Simulation summary

When rock-salt sodium hydride (+2% equibiaxial strain in (001)) is calculated with PBE+D3(BJ), the energy relative to the unstrained cell is 1.900 meV/atom and the mean in-plane stress, positive in tension is 1.091 GPa.

When HfMoO5 (space group Pm) (-4.5% uniaxial strain along [100], other dimensions held) is calculated with PET-MAD-S 1.6+D3(BJ) (machine-learned potential), the energy relative to the unstrained cell is 19.85 meV/atom and the uniaxial stress, positive in tension is -11.05 GPa.

When Pd1 Pt1 (space group I41/amd) (sheared by +2.4% between the [001] and [110] axes) is calculated with EAM (force field), the energy relative to the unstrained cell is 2.348 meV/atom and the shear stress is 2.117 GPa.

We ran PET-OMAD-S (machine-learned potential) on Cd3 S2 Se1 (space group P3m1) (+1.5% (0001) biaxial strain, out-of-plane dimension fixed) and found that its energy relative to the unstrained cell is 4.542 meV/atom and its mean in-plane stress, positive in tension is 1.814 GPa.

When C1 Cu2 N2 (space group I4/mmm) (-1.5% equibiaxial strain in (100)) is calculated with r²SCAN, the energy relative to the unstrained cell is 2.745 meV/atom and the mean in-plane stress, positive in tension is -2.413 GPa.

When cooperite (platinum(II) sulfide) (+1.5% equibiaxial strain in (100)) is calculated with PET-OMAD-S (machine-learned potential), the energy relative to the unstrained cell is 6.354 meV/atom and the mean in-plane stress, positive in tension is 3.579 GPa.

When a 2D sheet of Hf1 Se6 Ti1 Zr1 (strained -2.4% along both in-plane axes) is calculated with PET-OMAD-S (machine-learned potential), the energy relative to the unstrained cell is 9.668 meV/atom and the mean in-plane stress, positive in tension is -1.751 N/m.

When Ni1 Pt3 Si4 (space group Pmc21) (-0.75% equibiaxial strain in (001)) is calculated with SevenNet-l3i5 (machine-learned potential), the energy relative to the unstrained cell is 0.998 meV/atom and the mean in-plane stress, positive in tension is -1.454 GPa.

When Mg1 O6 Sn2 Zn1 (space group R3) (+1.2% equibiaxial strain in (0001)) is calculated with GGA-PBEsol, the energy relative to the unstrained cell is 3.100 meV/atom and the mean in-plane stress, positive in tension is 3.971 GPa.

When S2 Se2 Sn1 Ti1 (space group Cm) (-3.6% axial strain along [100] at fixed cross-section) is calculated with GGA-PBE, the energy relative to the unstrained cell is 6.858 meV/atom and the uniaxial stress, positive in tension is -2.461 GPa.

We ran MACE-MPA-0 (machine-learned potential) on Gd1 O1 P1 Zn1 (space group R-3m) (+1% [1-100] uniaxial strain) and found that its energy relative to the unstrained cell is 0.730 meV/atom and its uniaxial stress, positive in tension is 1.365 GPa.

When As1 In3 P2 (space group Cc) (-0.5% [001] uniaxial strain) is calculated with GGA-PBEsol, the energy relative to the unstrained cell is 0.200 meV/atom and the uniaxial stress, positive in tension is -0.414 GPa.

When zinc-blende cadmium oxide (+1.5% equibiaxial strain in (001)) is calculated with GGA-PBEsol, the energy relative to the unstrained cell is 0.643 meV/atom and the mean in-plane stress, positive in tension is 0.464 GPa.

We ran GFN1-xTB (tight binding) on wurtzite InN (space group P63mc) (+0.5% biaxial strain in the (11-20) plane) and found that its energy relative to the unstrained cell is 0.340 meV/atom and its mean in-plane stress, positive in tension is 0.621 GPa.

We ran SevenNet-0 (machine-learned potential) on Hf3 N4 Ti1 (space group Pm-3m) (+2% (111) biaxial strain, out-of-plane dimension fixed) and found that its energy relative to the unstrained cell is 16.66 meV/atom and its mean in-plane stress, positive in tension is 11.45 GPa.

We ran SevenNet-l3i5 (machine-learned potential) on SiGe3 (space group P-4m2) (+1.2% biaxial strain in the (001) plane) and found that its energy relative to the unstrained cell is 2.304 meV/atom and its mean in-plane stress, positive in tension is 1.332 GPa.

We ran SevenNet-l3i5 (machine-learned potential) on Co1 Cu4 Ni1 Sn2 (space group Amm2) (-1.2% [001] uniaxial strain) and found that its energy relative to the unstrained cell is 0.631 meV/atom and its uniaxial stress, positive in tension is -1.245 GPa.

When SiGe (space group P3m1) (-1% uniaxial strain along [1-100]) is calculated with Tersoff (force field), the energy relative to the unstrained cell is 0.973 meV/atom and the uniaxial stress, positive in tension is -1.457 GPa.

When Hg1 S1 Se1 Zn1 (space group R3m) (+2% [0001] uniaxial strain) is calculated with CHGNet 0.3.0 (machine-learned potential), the energy relative to the unstrained cell is 0.895 meV/atom and the uniaxial stress, positive in tension is 0.537 GPa.

We ran CHGNet 0.3.0 (machine-learned potential) on iron distannide (space group Fmmm) (-2% [001] uniaxial strain) and found that its energy relative to the unstrained cell is 1.296 meV/atom and its uniaxial stress, positive in tension is -1.124 GPa.

We ran GGA-PBEsol on Al3 Ga1 O6 (space group R3) (-1% [11-20] uniaxial strain) and found that its energy relative to the unstrained cell is 1.088 meV/atom and its uniaxial stress, positive in tension is -3.679 GPa.

When Al4Se3S (space group P3m1) (+1.6% biaxial strain in the (0001) plane) is calculated with PBE+D3(BJ), the energy relative to the unstrained cell is 4.223 meV/atom and the mean in-plane stress, positive in tension is 1.786 GPa.

When VNb2TaC4 (space group R3m) (+1% uniaxial strain along [0001]) is calculated with MACE-MPA-0 (machine-learned potential), the energy relative to the unstrained cell is 1.269 meV/atom and the uniaxial stress, positive in tension is 3.763 GPa.

When TaNbO5 (space group Pmm2) (+2.4% shear strain between [100] and [010]) is calculated with DFT-LDA, the energy relative to the unstrained cell is 0.365 meV/atom and the shear stress is 0.362 GPa.